Computed values

When the band of the antisymmetric Si-C stretch of CH3 bonded to Si (mixed with the rock of CH3 bonded to Si; one mode per cell) at the reacting site after the step SiMe3(NMe2) → SiMe3* + NMe2* on bare InAs(110) surface (in-plane cell area of 1.6 nm²) is calculated with PBEsol (remark: the product may have lower forms), the harm. freq. is 669 cm-1.

When sulfur-substituted Zn0.67Mg0.33O in the wurtzite structure at an anion-site concentration of 8.33% (σ = 0, Zn32Mg16O44S4 SQS (one configuration), homogeneous P reversal, wurtzite → h-BN-like → inverted wurtzite) is calculated with HSE06 on r2SCAN+rVV10 geometries, the calculated E_gap (at the transition state) is 3.01 eV.

We ran rev-vdW-DF2 on the band of the C-Si stretch of SiH3 bonded to C (mixed with the symmetric Si-C stretch of C bonded to four Si; one mode per cell) at the reacting site after the step Si2H6(g) → SiH3* + SiH3* (at the two atoms of one dimer (bare Si and bare C)) on otherwise H-terminated Si(001)-2×1 (in-plane cell area of 2.4 nm²) (remark: the product may have lower forms) and found that its harm. freq. is 760 cm-1.

We ran RPBE at r2SCAN's lattice on Al on La's site next to Ge on La's site in hexagonal La2O3 [P-3m1] (charge -3, at a 4-fold site of O, C1 symmetry, local vibrational mode: the highest of 4, mainly a stretch of O-Al) (remark: its lab check passed, but had no case like this) and found that its harm. freq. is 712 cm-1.

We ran PBEsol on HSE06 geometries on a Si_{Hf}-C_{O} pair in o-HfO2 [Pca21, No. 29] (charge +1, spin 1/2, on the O site with 4 Hf at a mean 2.18 Å, about C1 symmetry, nucleus: C with 1 O at 1.43 Å, 1 Si at 1.85 Å and 2 Hf at 2.35 to 2.82 Å, part of the defect and with the most spin) (remark: the electron may be partly the host's own) and found that its isotropic HFCC for ¹³C is 69.0 MHz, its ¹³C anisotropic hyperfine parameter b (A∥ = a + 2b) is 62.3 MHz and its Voronoi spin population of the atom is 0.662 electrons.

We ran rev-vdW-DF2 on the TS geometry for migration of atomic boron into Cu(110) (B at 1.8 at./nm², between its strongest binding sites on the surface and within 2.15 Å below it) (remark: the saddle leads to a state with a displaced host atom) and found that its height of B relative to the top atomic plane of the clean surface is 0.08 angstrom, its distance between B and the closest Cu atom is 1.96 angstrom and its Bader net atomic charge Q(B) is -0.12 e.

When the gas-phase protolysis Zn(C2H5)2 + (CH3)3CNH2 → Zn((CH3)3CNH)(C2H5) + C2H6 is calculated with ωB97M-V//ωB97X-D3(BJ), the Eckart tunnelling correction κ for the highest-energy TS at 100 °C is 9.4, the Eckart tunnelling correction κ for the highest-energy TS at 200 °C is 3.3, the Eckart tunnelling correction κ for the highest-energy TS at 300 °C is 2.2 and the Eckart tunnelling correction κ for the highest-energy TS at 400 °C is 1.7.

We ran r2SCAN on PBEsol geometries on randomly placed Pt atoms on Ru sites in RuAl [Pm-3m] (2.8 per 100 lattice sites, or 6% of the Ru sites) and found that its density of states at the Fermi level is 0.72 states/(eV atom).

When Zn_{Ti} in anatase TiO2 [I41/amd, No. 141] (spin state with total moment 1 μB for defect charge +1 and 0 μB for defect charge 0) is calculated with HSE06 (remark: the same atoms are lower as another defect; such values missed their lab check), the effective vibrational energy ħΩ of the charge +1 state along the +1/0 configuration coordinate is 38 meV, the Franck–Condon relaxation energy in charge state 0 after a vertical transition from charge state +1 is 1.52 eV, the Huang–Rhys factor on the q = 0 potential energy surface, starting from the q = +1 structure is 32, the effective vibrational energy ħΩ of the charge 0 state along the +1/0 configuration coordinate is 43 meV and the emission bandwidth at 0 K for electron capture by a center of charge +1 is 0.62 eV.

We ran LDA on PBEsol geometries on randomly placed Al atoms on Nb sites in Nb3Al [Pm-3n] (6.2 per 100 lattice sites, or 8% of the Nb sites) and found that its density of states at the Fermi level is 1.1 states/(eV atom).

We ran r2SCAN on B-doped Σ11 (113)[1-10] symmetric tilt grain boundary in fcc Ag (most energetically favourable interstice, solute density of one atom per 0.70 nm²) (remark: this method missed its lab check) and found that its solute trapping energy relative to an interstitial site in bulk Ag, negative if trapped is -0.52 eV.

When the band of the antisymmetric Zr-F stretch of F bonded to three Zr (mixed with the Zr-F stretch of F bonded to two Zr; one mode per cell) on fluorinated monoclinic ZrO2(-111), with 18.0 F per nm² (in-plane cell area of 1.3 nm²) is calculated with r2SCAN+rVV10 (remark: not checked against measurements), the surface-normal component of the infrared intensity per cell is 4.8 km/mol.

We ran r2SCAN+rVV10//rev-vdW-DF2 on the reaction Ru(cymene)(tmm)* + O* → Ru(CH2C(CH)CH2)(cymene)* + OH* on Ru(0001) precovered with 7.5 O per nm² (1.59 nm² cell, cymene: p-cymene, tmm: trimethylenemethane) (remark: the same calculation in rev-vdW-DF2 missed its lab check on clean surfaces' barriers) and found that its barrier height from the separately adsorbed reactants is 0.89 eV.

When the reaction NMe2* → NMe* + CH3* (ligand's decomposition on a metal; following HNMe2 → NMe2* + H) on bare W(110) (1.13 nm² cell) is calculated with transition-state theory on rev-vdW-DF2//r2SCAN+rVV10 (remark: not checked against measurements), the common logarithm of the reaction rate constant over the barrier (s⁻¹) at T = 100 °C is -3.2, the common logarithm of the reaction rate constant over the barrier (s⁻¹) at T = 200 °C is 0.3, the common logarithm of the reaction rate constant over the barrier (s⁻¹) at T = 300 °C is 2.6 and the common logarithm of the reaction rate constant over the barrier (s⁻¹) at T = 400 °C is 4.2.

We ran rev-vdW-DF2 with spin-orbit coupling on a bilayer of MoSiGeN4 (N-Ge-N-Mo-N-Si-N from the bottom) on WSi2N4 in AbBcBbA CaAbAaC stacking (site order bottom to top, uppercase = anion, coherently strained layers) (remark: not checked against measurements) and found that its Ev(Γ) vs. top-surface vacuum level is -4.811 eV, its wavefunction weight on layer 1 from the bottom at the valence band edge Ev is 98 %, its wavefunction weight on layer 2 from the bottom at the valence band edge Ev is 2 %, its conduction band edge at K with respect to the vacuum level above the slab is -3.957 eV, its projected weight of the lowest-energy conduction band state on layer 1 from the bottom is 0.00 % and its projected weight of the lowest-energy conduction band state on layer 2 from the bottom is 100 %.

When the gas-phase ligand exchange Sc(N(CH3)2)3 + AlCl3 → Sc(N(CH3)2)2Cl + Al(N(CH3)2)Cl2 is calculated with ωB97M-V//ωB97X-D3(BJ) (remark: not checked against measurements), the ΔHr(T = 298 K) is -78.5 kJ mol⁻¹, the ΔG_rxn (100 °C, 1 bar) is -82.3 kJ mol⁻¹, the ΔG_rxn (200 °C, 1 bar) is -83.5 kJ mol⁻¹, the ΔG_rxn (300 °C, 1 bar) is -84.6 kJ mol⁻¹ and the ΔG_rxn (400 °C, 1 bar) is -85.7 kJ mol⁻¹.

When a Ca_{Ga}-Al_{Ga} pair in GaN (charge +1, spin 1, about C1 symmetry, nucleus: Ca with 4 N at 2.19 to 2.27 Å, part of the defect, 2.27 Å from the atom with the most spin) is calculated with HSE06 (remark: the sign means little, as η is near 1), the ⁴³Ca quadrupolar coupling constant CQ is -3.48 MHz and the η is 0.90.

When a Zn atom (bonded to 4 O at 1.93 to 2.07 Å) in amorphous Ga-Zn oxide (Ga:Zn = 1:2) (defect-free, quenched sample 6) is calculated with HSE06 on r2SCAN geometries (remark: such values missed their lab check; a learned potential made the glass), the ⁶⁷Zn NQCC (C_Q) is 21.7 MHz.

When the reaction Ca* + F* + Ga(NMe2)3(g) → Ca(NMe2)* + GaF(NMe2)2(g) at a top Ca atom (originally bonded to 7 F) on CaF2(111) facet (surface area of 1.52 nm² per cell) is calculated with HSE06-D3(BJ)//r2SCAN+rVV10 (remark: not checked against measurements), the reaction energy for uptake of the ligand is 1.39 eV.

We ran transition-state theory on r2SCAN+rVV10 with PBEsol's prefactor on H/Zr(0001) (single adatom) (remark: this method missed its lab check on barriers; the slab's magnetism may be an artefact) and found that its hop frequency per pathway in the easiest direction at 25 °C is 1.4e+08 s⁻¹, its hop frequency per pathway in the easiest direction at 100 °C is 1.5e+09 s⁻¹, its hop frequency per pathway in the easiest direction at 250 °C is 2.2e+10 s⁻¹ and its hop frequency per pathway in the easiest direction at 400 °C is 1e+11 s⁻¹.

When an ordered monolayer of the phosphonic acid C6H7O3P (R-PO(OH)2 → RPO3* + H2, R = phenyl) on pristine (111) facet of Ni (coverage 3.21 molecules nm⁻², 1 per surface cell) is calculated with optB88-vdW on rev-vdW-DF2 geometries (remark: not checked against measurements), the SAM formation energy per molecule vs the unfunctionalized surface and gas-phase precursor (negative if exothermic) is -1.28 eV.

When the product complex for the gas-phase ligand-exchange reaction CoCl2 + AlI3 → CoClI + AlClI2 (spin quartet) is calculated with ωB97X-D3(BJ), the ΔS with respect to the free reactants at 298 K and 1 bar is -148.7 J/(mol K), the cobalt–iodine interatomic distance for the additional bond joining the reactants is 2.69 angstrom, the Mayer bond order (MBO) of the additional Co–I bond linking the reactants is 0.57, the chlorine–aluminum interatomic distance for the additional bond joining the reactants is 2.19 angstrom, the Mayer bond order (MBO) of the additional Cl–Al bond linking the reactants is 0.85 and the Σq_Hirshfeld (atoms of reactant 1) is 0.03 e.

When the gas-phase reaction Ru(C2H5)Cp(CO)2 + Si(OH)(OSiH3)3 → Ru(C2H5)(OH)(CO)2 + Si(OSiH3)3(cyclo[CHCHCHCHCH]) (second reactant: a molecular model of a lone silanol; surface modeled: silica) is calculated with PBE0-D3(BJ)//ωB97X-D3(BJ) (remark: not checked against measurements), the ΔHr(T = 298 K) is 256.7 kJ mol⁻¹.

When a H_{i}-C_{O} pair in monoclinic Ga2O3 (3-fold Ga-coordinated O site, mean distance 1.91 Å, total magnetic moment 0 μB for q = +1 and 1 μB for q = 0, metastable configuration for q = +1) is calculated with HSE06 (remark: a lower electronic state was found; one charge is never the lowest (negative U); one vibration describes it poorly; from an extrapolated curve; such barriers missed their lab check, and real ones can be far lower), the classical barrier to electron trapping by the defect in charge state +1, from configuration-coordinate curves is 1.30 eV and the non-radiative electron-capture barrier by Marcus theory, starting from charge state +1 is 0.21 eV.